First-principles data

Compound & Space group & System & experimental value & Functional & Remark & Result \\
\hline
HfVSe4 & Cmmm & - & - & LDA & - & D(E) averaged from about 0.2 eV below to about 0.2 eV above E_F 0.679 states/eV per atom; spin polarisation of the electronic states near the Fermi level 81.68 %; max. atomic spin moment m_s 1.128 μ_B \\
B2 CoAl & Pm-3m & - & - & PBEsol & doubtful: it includes the strain energy of another functional's geometry & total-energy difference E − E_P2/m -191.3 meV per atom \\
NiAg & P4/mmm, tetragonal & - & - & LDA & - & total magnetic moment per atom 0.09 μB/atom \\
SnSSe & C2, monoclinic & - & - & PBEsol & doubtful & orientationally averaged effective hole mass (harmonic average) 0.685 m_0 \\
CaFe2GeO6 & C2, monoclinic & - & - & PBE+U & - & max. atomic spin moment m_s 4.310 μ_B \\
HfNbTi2O8 & P422, tetragonal & - & - & revTPSS & - & total magnetic moment per atom 0.08 μB/atom \\
SiC7 & P-43m & - & - & PBEsol & - & V/N 6.8 Å³/atom \\
TaNb3AsP3 & Cm & +2% biaxial strain in the (001) plane & - & PBEsol & - & longest Ta bond length in the first coordination shell 2.613 Å; relative change in the (001) interplanar spacing -1.595 % \\
ZnI2O6 & P21, monoclinic & +0.75% (001) biaxial strain & - & AM05 & doubtful: it relaxed to a cell whose proportions differ from the given one's by over 8% & V/N 13.9 Å³/atom \\
PbZnO2 & P4mm, tetragonal & [110] axis strained uniaxially by +2.4% & - & rev-vdW-DF2 & doubtful & m_e* 0.68 m_0 \\
PbSnTe2 & Pmma, orthorhombic & -1% (001) biaxial strain & - & PBEsol & - & V/N 32.4 Å³/atom \\
6H-zinc sulfide & - & P63mc configuration 2 prior to optimization & ZnS (phase not stated): formation enthalpy -205.98 kJ/mol (298.15 K) & r2SCAN & - & heat of formation -0.98 eV atom⁻¹ \\
Ti6BiSb & P-6m2, hexagonal & - & - & SevenNet-l3i5 (machine-learned potential) & - & shear modulus (VRH average) 11.03 GPa; Hill-averaged Young's modulus 32.05 GPa; elastic constant C11 128.1 GPa; elastic constant C12 102.7 GPa; elastic constant C13 101.9 GPa; elastic constant C33 166.8 GPa \\
zinc-blende cadmium telluride & - & +2.4% [110] uniaxial strain, lateral dimensions fixed & unstrained CdTe (zincblende, F-43m): band gap 1.4 eV & PBE0 & - & calculated bandgap energy 1.84 eV \\
Cs4MnAs2Cl12 & R-3m, rhombohedral & [1-100] axis strained uniaxially by +1.5% & - & PBEsol & - & total magnetic moment per atom 0.26 μB/atom \\
rubidium carbonate (Rb2CO3) & P63/mcm, hexagonal & - & Rb2CO3 (P21/c): formation enthalpy -269.6 kcal/mol (298 K) & MACE-MPA-0 (machine-learned potential) & - & heat of formation -1.83 eV atom⁻¹ \\